First-principles data

When perovskite-type BaTiO$_3$ in which lanthanum replaces 4 of the barium atoms and scandium replaces 4 of the titanium atoms in 8 formula units (one SQS realization, σ = 0, space group Cc) is calculated with DD-PBE0 on r2SCAN+rVV10 geometries (remark: not checked against measurements), the calculated band gap is 4.3 eV.

We ran r2SCAN on an Ge atom dissolved interstitially in amorphous Ti$_{47}$N$_{33}$O$_{20}$ (relaxed from the largest voids, site-averaged) (remark: a learned potential made the glass) and found that its Bader charge of Ge (at the easiest hop's saddle) is -0.35 e, its Bader volume of Ge (at the easiest hop's saddle) is 21.2 Å³, its magnetic moment of Ge (at the easiest hop's saddle) is 0 μB and its distance from Ge to its nearest atom (at the easiest hop's saddle) is 2.15 Å.

When the reaction Hf-O + CH3OH → Hf-OCH3 + H-O of one molecule with one Hf-O bond in glassy HfSiO$_4$ (cleavage of one 2 Å bond chosen for a low-lying transition state, between an attacked Hf bonded to 6 O and a leaving O bonded to 1 Si and 1 Hf with a bond angle of 164°) is calculated with transition-state theory on r2SCAN+rVV10 (remark: not checked against measurements; a learned potential made the glass; other bonds change too; may be several orders of magnitude too high; the search is unsure in glasses with a metal; no tunnelling or back reaction), the log10 of the rate per bond in s⁻¹ (in equilibrium with the gas at 1 bar, 25 °C) is 8.9.

When a Zr atom (bonded to 2 F at 2.04 to 2.15 Å and 5 O at 2.04 to 2.16 Å; bonded to the added F; 1.6 Å into the orthorhombic Hf0.5Zr0.5O2 from the interface) at an O vacancy with added 2 F (charge 0; 0.7 Å into the orthorhombic Hf0.5Zr0.5O2 from the interface) in a stack of orthorhombic Hf0.5Zr0.5O2(100) on amorphous SiO2 is calculated with HSE06 ΔSCF (remark: atoms' shifts narrowly missed their lab check; one small model of the interface; the alloy is an ordered stand-in), the core-level Zr 3d binding-energy shift (relative to the mean line inside the orthorhombic Hf0.5Zr0.5O2 without the defect) is 0.28 eV.

We ran PBEsol on HSE06 geometries on the Ag$_{\mathrm{Zr}}$ defect in monoclinic ZrO$_2$ (charge -2, spin 1/2, about C1 symmetry, nucleus: Ag with 4 O at 2.07 to 2.21 Å, part of the defect and with the most spin) and found that its net spin on the atom (in its Voronoi cell) is 0.444 electrons.

When vanadium at the Si position adjacent to Mg at the Si position in 4H-SiC in P6$_3$mc, #186 (4H polytype, charge +1, spin 1, on the hexagonal site of Si and the quasi-cubic site of Si, about Cs symmetry, nucleus: Si with 4 C at 1.85 to 1.88 Å, 1.85 Å from the atom with the most spin, mean of 2 alike) is calculated with DD-PBE0 on HSE06 geometries, the net spin on the atom (in its Voronoi cell) is 0.005 electrons.

We ran r2SCAN+rVV10 on rescaled r2SCAN geometries on the S$_{\mathrm{i}}$ defect in NbAl$_3$ in I4/mmm, #139 (P_S$_2$ = 1 bar, solid solution only, compounds not considered) (remark: not checked against measurements) and found that its log10 of the solubility in S atoms per host atom (100 °C) is -47.8, its log10 of the solubility in S atoms per host atom (400 °C) is -28.8 and its log10 of the solubility in S atoms per host atom (800 °C) is -20.0.

When the (Y$_{\mathrm{Al}}$ + Li$_{\mathrm{Al}}$) complex in AlN (charge -2, atom: Li with 4 N at 1.99 to 2.12 Å, part of the defect) is calculated with PBEsol ΔSCF on r2SCAN geometries (remark: such values missed their lab check, which had only other elements), the core-level Li 1s binding-energy shift (relative to Li on Al's site at charge -2) is 0.07 eV.